DFT (PBE) run on ZnLa2P2Te in P-6m2 finished: lattice constant a = 4.595 Å, lattice constant c = 11.04 Å, density = 4.382 g/cm³, mean distance to the nearest neighbour = 2.640 Å, shortest distance between two atoms = 2.214 Å
DFT (PBE) run on orthorhombic MoReS2Te2 in Imm2, no. 44, As_S defect (next to 2 Mo and 1 Re), 12.5% As-doped finished: lattice constant a = 7.069 Å, lattice constant b = 7.385 Å, lattice constant c = 10.32 Å, mean distance from the doped site to its 3 nearest neighbours = 2.504 Å, change in volume per atom = 0.234 %
r2SCAN meta-GGA run on CuO in P42/mmc, N substituting for O, 12.5% N finished: lattice constant a = 2.893 Å, lattice constant c = 5.117 Å, mean distance from the doped site to its 4 nearest neighbours = 1.907 Å, change in volume per atom = -0.745 %
DFT (PBEsol) run on cubic nickel oxide in Fm-3m, no. 225 (remark: doubtful) finished: lattice constant a = 4.094 Å [experiment: a = 4.177 Å (298 K)]
r2SCAN meta-GGA run on trigonal Sn2Ge3Si3 in P3m1, no. 156, In_Sn defect (next to 1 Ge and 3 Si), 25% In-doped finished: lattice constant a = 4.068 Å, lattice constant c = 13.70 Å, mean distance from the doped site to its 4 nearest neighbours = 2.605 Å, change in volume per atom = -0.384 %
PBE+D3(BJ) run on trigonal Sn2PtSe6 in P-3m1, no. 164, Ga_Sn defect, 1/8 substitution finished: lattice constant a = 3.819 Å, lattice constant c = 16.34 Å, mean distance from the doped site to its 6 nearest neighbours = 2.633 Å, change in volume per atom = -2.346 %
DFT (PBE) run on MgCd2ZnO4 in P3m1 finished: lattice constant a = 3.440 Å, lattice constant c = 11.38 Å
PBE+D3(BJ) run on hexagonal InGaSeTe in P-6m2, no. 187, Bi_Se defect, 12.5% Bi-doped finished: lattice constant a = 4.079 Å, lattice constant c = 16.75 Å, mean distance from the doped site to its 3 nearest neighbours = 2.855 Å, change in volume per atom = 1.792 %